| formula | space group | functional | Debye temperature from elastic constants [K] |
|---|---|---|---|
| W₂Ta₂CN₃ | Pm, no. 6 | DFT-PBEsol | 603.7 |